Computed values

Task: estimate the vdW-DF result for Rb2AgSbO4 (space group P21/m).
Answer: theoretical lowest direct band-gap energy E_dir 1.348 eV